First-principles data

| Crystal | Space group | Functional | Volume per atom [Å3/atom] |
|---|---|---|---|
| Ge2SiC | R3m | GGA-PBE | 16.3 |
| TiMoN2 | P3m1 | GGA-PBE | 9.9 |